Simulation summary

gas-phase reaction Ru(C6H6) + Si(NH2)4 → RuH(NHSi(NH2)3)(C6H6), second reactant: a molecular model of an amino group; surface modeled: silicon nitride by PW6B95-D3(BJ)//ωB97X-D3(BJ) (ωB97X-V for some structures) (remark: not checked against measurements; another of the model's groups binds in the highest saddle, which may lie too low) => enthalpic barrier at 298 K from infinitely separated reactants along the triplet reaction path 12.1 kJ/mol
protonolysis reaction Al(CH3)2Cl(g) + HCOOH(g) → Al(HCOO)(CH3)2(g) + HCl(g) by PW6B95-D3(BJ)//ωB97X-D3(BJ) (remark: the same calculation in ωB97M-V missed its lab check on activation energies) => 298 K activation enthalpy for the singlet channel measured from the separated-reactant asymptote -19.1 kJ/mol
gas-phase reaction EtCpH → cyclo[C(CHCH3)CHCHCHCH] + H2, EtCpH: 1-ethylcyclopentadiene by RPBE//PBE0-D3(BJ) (remark: the same calculation in ωB97M-V missed its lab check on main-group barriers) => Eyring activation enthalpy at 298 K (single step) 350.4 kJ/mol
the gas-phase reaction SiH3(NMe2) → SiH(NMe2) + H2 by PBE0-D3(BJ) (remark: the same calculation in ωB97M-V missed its lab check) => one-step enthalpy of the transition state relative to the reactants at 298 K 241.6 kJ/mol, Δ‡S (one step, 298 K, 1 bar) 5 J/(mol K)
the gas-phase silylation Ir(EtCp)(chd) + SiH4 → Ir(SiH3)(chd) + EtCpH, EtCpH: 1-ethylcyclopentadiene, chd: 1,3-cyclohexadiene by PW6B95-D3(BJ)//ωB97X-D3(BJ) (remark: not checked against measurements; the saddle lies below the separated products; part of the path wasn't followed, so the barrier may be higher) => 298 K activation enthalpy for the singlet channel measured from the separated-reactant asymptote 108.2 kJ/mol
the gas-phase silylation BCl3 + SiH2Cl2 → BCl2SiHCl2 + HCl by PBE0-D3(BJ)//ωB97X-D3(BJ) (remark: not checked against measurements) => 298 K activation enthalpy for the singlet channel measured from the separated-reactant asymptote 158.8 kJ/mol
protonolysis reaction SiH4(g) + HI(g) → SiH3I(g) + H2(g) by ωB97M-V//ωB97X-D3(BJ) (remark: this method missed its lab check on activation energies) => 298 K activation enthalpy for the singlet channel measured from the separated-reactant asymptote 159.8 kJ/mol
the gas-phase reaction Al(CH3)ClF → AlCl + CH3F by ωB97M(2)//PBE0-D3(BJ) (remark: the same calculation in ωB97M-V missed its lab check on main-group barriers; the program warned about an electronic state) => Eyring activation enthalpy at 298 K (single step) 438.8 kJ/mol
gas-phase silylation Ti(N(CH3)2)3Cp + Si2H6 → Ti(N(CH3)2)2(SiH3)Cp + SiH3N(CH3)2 by PW6B95-D3(BJ)//ωB97X-D3(BJ) (remark: not checked against measurements) => 298 K activation enthalpy for the singlet channel measured from the separated-reactant asymptote 92.4 kJ/mol
reaction SiCl4(g) + SiH2Cl2(g) → SiHCl2SiCl3(g) + HCl(g) by r2SCAN-D4//ωB97X-D3(BJ) (remark: not checked against measurements) => 298 K activation enthalpy for the singlet channel measured from the separated-reactant asymptote 254.4 kJ/mol
gas-phase reaction MoOBr3 + H2 → Mo(O)HBr2 + HBr by ωB97M-V//PBE0-D3(BJ) (remark: not checked against measurements) => one-step barrier height in enthalpy at 298 K with respect to the free reactants 99.3 kJ/mol, Gibbs free energy of activation at 298 K and 1 bar (one step, relative to separated reactants) 132 kJ/mol, Gibbs free energy of activation at 500 K and 1 bar (one step, relative to separated reactants) 156 kJ/mol, Gibbs free energy of activation at 700 K and 1 bar (one step, relative to separated reactants) 179 kJ/mol
homogeneous gas reaction AlCl3 + SiH3 → AlCl2 + SiH3Cl (abstraction route) by PBE0-D3(BJ)//ωB97X-D3(BJ) (remark: the same calculation in ωB97M-V missed its lab check on activation energies; the saddle lies below the separated products) => 298 K activation enthalpy for the doublet channel measured from the separated-reactant asymptote 4.8 kJ/mol
the gas-phase reaction Al(C2H5)2(EtCp) → Al(cyclo[C(CH2CH2)CHCHCHCH])(C2H5) + C2H6 by optB88-vdW//PBE0-D3(BJ) (remark: the same calculation in ωB97M-V missed its lab check on main-group barriers) => Eyring activation enthalpy at 298 K (single step) 181.5 kJ/mol
gas-phase reaction Si(CH3)2(N(CH3)2)2 + Si(NH2)4 → Si(CH3)2(N(CH3)2)(NHSi(NH2)3) + HN(CH3)2, second reactant: a molecular model of an amino group; surface modeled: silicon nitride by PW6B95-D3(BJ)//ωB97X-D3(BJ) (remark: not checked against measurements) => 298 K activation enthalpy for the singlet channel measured from the separated-reactant asymptote 131.4 kJ/mol
the gas-phase reaction WO2Cl2 + H2O → WO2Cl(OH) + HCl by PBE0-D3(BJ) (remark: not checked against measurements; the barrier from the reactants' complex may be much higher) => one-step barrier height in enthalpy at 298 K with respect to the free reactants 37.1 kJ/mol, activation entropy ΔS‡ at 298 K and 1 bar, elementary step, referenced to the isolated reactants -142 J/(mol K)
gas-phase abstraction Ni(acac)2 + Cl → Ni(CH3C(O)CHC(CH2)O)(acac) + HCl, acac: acetylacetonate by PBE0-D3(BJ)//ωB97X-D3(BJ) (remark: the same calculation in ωB97M-V missed its lab check on activation energies; a ground state's spin is unsure) => ΔH‡ for the quartet channel at T = 298 K referenced to the isolated reactants -38.1 kJ/mol